Calculated properties

1. Na2InH5 in P4/mmm: DFT-r2SCAN electron effective mass 0.39 m₀
2. Ti2SiGeO8 in Pmma: DFT-r2SCAN electron effective mass 0.84 m₀
3. BaTiPb2O6 in F-43m: DFT-r2SCAN electron effective mass 0.36 m₀
4. C13H10P4O5 in C2: r2SCAN+D4 (remark: doubtful: the cell isn't fully relaxed) electron effective mass 2.81 m₀
5. C4H6N4O3S2 in P-1, at a pressure of 4 GPa: r2SCAN+D3(BJ) electron effective mass 2.45 m₀
6. AgVF6 in R-3: DFT-r2SCAN (remark: doubtful) electron effective mass 3.26 m₀
7. IBr3 in P-1, at a pressure of 4 GPa: DFT (LDA) (remark: doubtful) electron effective mass 0.23 m₀
8. Rb2PdH6 in Fm-3m, under biaxial strain of -0.5% in the (001) plane: mBJ (remark: doubtful) electron effective mass 1.11 m₀
9. Bi2InS4Cl in C2/m: vdW-DF3-opt1 electron effective mass 0.25 m₀
10. Y2CdS4 in Fd-3m, using the Sc2CdS4 cell parameters: DFT (LDA) electron effective mass 0.20 m₀
11. Sr2MgSe3 in P-3m1: TASK electron effective mass 0.41 m₀
12. C12H16CdN2O8 in C2/m: r2SCAN+D3(BJ) electron effective mass 2.25 m₀
13. Hf4Se2TeS5 in Cm: r2SCAN+rVV10 electron effective mass 0.42 m₀
14. CsAlS2 in C2/c, on the lattice of CsAlSe2: SCAN electron effective mass 0.35 m₀
15. LaSnSbO6 in P-31c: DFT-r2SCAN electron effective mass 0.45 m₀
16. C6H12Cl2HgN4Te3 in P-1: rVV10 electron effective mass 1.22 m₀